r²SCAN gives the (11-22) facet of actinium (Ac) (space group P6_3/mmc, no. 194) a γ_surf of 0.72 J/m2. GGA-PBEsol predicts that the W3Cr5(111) surface (space group Amm2, no. 38) (no spin) has a γ_surf of 3.37 J/m2.